Simulation summary

formula, space group, functional, result
cobalt fluorosilicate, P312, r2SCAN+U, calculated E_g^dir 4.04 eV
CdInGaTe4, I-4, HSE06, calculated E_g^dir 1.80 eV; density 5.58 g cm⁻³; signed distance to the hull of all other phases (positive above) -1 meV atom⁻¹
BaMn2N2, I4/mmm, HSE06, calculated E_g^dir 1.53 eV; density 6.07 g cm⁻³
NaLi2LuP2, P-3m1, r2SCAN, calculated E_g^dir 1.87 eV